Simulation summary

## interfacial O-vacancy–NH complex at the orthorhombic Hf0.5Zr0.5O2(100)/amorphous SiO2 interface, 0.3 Å into the orthorhombic Hf0.5Zr0.5O2 from interface 1
HSE06 results
remark: one site in one model; this method missed its lab check
isotropic HFCC (91Zr) of the atom with the largest spin population, charge state -1: 110.0 MHz

## vacant O site near the interface of the Hf0.5Zr0.5O2/SiO2 stack on the (001) face of Si, 3.6 Å into the amorphous Hf0.5Zr0.5O2 from interface 2, the first interface of SiO2 with Hf0.5Zr0.5O2, at a site bonded to 1 Hf + 3 Zr
HSE06 results
remark: one site in one model; this method missed its lab check
isotropic HFCC (91Zr) of the atom with the largest spin population, charge state +1: -92.0 MHz